First-principles data

[PBEsol on r2SCAN+rVV10 geometries] a free-standing (111) film of 4 cation layers cut from polar orthorhombic (Pca21) HfO2, polar axis c, 1×2 cell, with 1 × (O²⁻ added on the positive face and O²⁻ taken off on the negative face) per 90 Å² cell (remark: not checked against measurements): surface energy γ (mean of both faces) = 1.34 J m-2, E − E(bulk monoclinic P21/c) = 529.1 meV per cation, energy of the parent bulk crystal relative to the bulk monoclinic (P21/c) phase = 60.0 meV per cation, energy change relative to the bare film per pair of surface charges added (negative = favorable) = -0.529 eV, vacuum-level shift on going from the negatively to the positively polarised face = 0.33 eV
[HSE06 on r2SCAN+rVV10 geometries] a free-standing (110) film of 4 cation layers cut from monoclinic (P21/c) ZrO2, bare (remark: not checked against measurements): surface energy γ (mean of both faces) = 1.31 J m-2, E − E(bulk monoclinic P21/c) = 786.0 meV per cation, magnitude of the vacuum-level step across the film = 0.00 eV
[PBEsol on r2SCAN+rVV10 geometries] isolated slab with 8 metal-atom layers built from bulk P21/c Hf₀.₅Zr₀.₅O₂ in the (110) orientation, Hf and Zr alternating plane by plane, 1 surface O swapped for 2 F apiece on each side of a cell of area 38 Å² (remark: not checked against measurements): surface energy γ (mean of both faces, relative to the crystal and free HF and H2O at 0 K) = 0.36 J m-2, relative energy (references: monoclinic P21/c bulk, free HF and free H₂O, 0 K) = 106.4 meV per cation, energy of the parent bulk crystal relative to the bulk monoclinic (P21/c) phase = 0.1 meV per cation, reaction energy ΔEr of the pristine film with HF, releasing H₂O, per O replaced by 2 F (negative if favourable) = -2.608 eV, magnitude of the vacuum-level step across the film = 0.04 eV